crystal  symmetry  method  principal EFG component Vzz at the Sr site [×10²¹ V/m²]  EFG asymmetry (Sr)  Sr quadrupolar coupling magnitude [MHz]  Sr NQR frequency ν_NQR (highest line) [MHz]  principal EFG component Vzz at the Mg site [×10²¹ V/m²]  EFG asymmetry (Mg)
Mg2 O3 Sr1  Immm  DFT-r2SCAN  4.12  0.12  30.4  5.06  0.96  0.12